Computed values

GaN, Ca–vacancy defect pair (Ca_Ga–v_Ga), M_tot = 0 μ_B at q = 0, M_tot = 1 μ_B at q = -1 by r2SCAN meta-GGA (remark: a lower electronic state was found; such barriers missed their lab check, and real ones can be far lower) -> classical barrier to electron trapping by the defect in charge state 0, from configuration-coordinate curves 0.03 eV, Eb (Marcus), electron capture, q = 0 0.05 eV, classical barrier for hole capture at charge state -1 (configuration-coordinate diagram) 0.12 eV, Marcus barrier for hole capture in charge state -1 0.03 eV
GaSb, Cu-for-Ga substitution, M_tot = 1 μ_B at q = -1, M_tot = 0 μ_B at q = -2 by DD-r²SCAN (remark: depends on the cell's size; such barriers missed their lab check, and real ones can be far lower) -> classical barrier to electron trapping by the defect in charge state -1, from configuration-coordinate curves 0.67 eV, Eb (Marcus), electron capture, q = -1 1.27 eV, Marcus barrier for hole capture in charge state -2 0.47 eV
hexagonal La₂O₃, interstitial O, spin-polarized, total moment 0 μB at charge state 0 and 1 μB at charge state -1, not the lowest-energy structure but a metastable one at charge state 0 by HISS (remark: a lower electronic state was found; one charge is never the lowest (negative U); one vibration describes it poorly; from an extrapolated curve; such barriers missed their lab check, and real ones can be far lower) -> classical barrier to electron trapping by the defect in charge state 0, from configuration-coordinate curves 0.16 eV, Eb (Marcus), electron capture, q = 0 0.04 eV
alpha-quartz SiO₂, P–H defect pair (P_Si–Hᵢ), spin-polarized, total moment 1 μB at charge state -1 and 0 μB at charge state -2, not the lowest-energy structure but a metastable one at charge state -1 by DD-r²SCAN (remark: one charge is never the lowest (negative U); the pair isn't bound at some charges; such barriers missed their lab check, and real ones can be far lower) -> classical barrier to electron trapping by the defect in charge state -1, from configuration-coordinate curves 0.48 eV, Eb (Marcus), electron capture, q = -1 0.49 eV